Calculations on Ba5Ga6O14 [#36] (temperature: 300) with DFT (PBEsol) yield a four-phonon scattering fraction for heat-carrying phonons at 300 K (BTE, PBEsol) of 5.0 % and a Λ_50 (PBEsol phonon BTE, 300 K) of 13.6 nm.